Simulation summary

A surface Ti atom (bonded to 7 Si, and to Cl and Al of the adsorbate; 0.1 Å above the adsorbate-free surface's top heavy atom) beside reacted AlCl3 (inserted into a surface bond) on clean (001) face of TiSi2 in the C54 structure (coverage 0.64 per nm²) was studied in RPBE ΔSCF on r2SCAN+rVV10 geometries (remark: its lab check passed, but had no case like this; the thin slab distorts; the surface is metastable, as it has a lower form; its calibration, in a metal, may not carry over; other products may be lower), where its E_B(Ti 2p3/2) (E_F = 0, calibrated to one experimental line) equals 453.97 eV.